First-principles data

compound	space group	theory	computed band gap [eV]
CaAs	F-43m	r2SCAN	0.0
Ge3H10Cl2N2O4	P-1	HSE06+D3(BJ)	5.7